DFT results

DFT-HSE06 predicts that a Si dangling bond (backed by three N) with added NH2 near the interface of Si3N4 on the polar faces of GaN (5.1 Å into the amorphous Si3N4 from interface 2, the N face, (000-1), of GaN against Si3N4) (remark: one site in one model; shallow levels aren't counted; a lower structure may be missing) has a stable charge state across the GaN band gap of 0.00 e.

DFT-HSE06 gives an Ga3-coordinated O that takes the place of an N dangling-bond atom near the interface of HfO$_2$ deposited on GaN(0001) (at a depth of 1.3 Å in GaN, measured from interface 2 between its N face (000-1) and HfO$_2$) (remark: one site in one model; shallow levels aren't counted) a stable charge state across the GaN band gap of 0.00 e.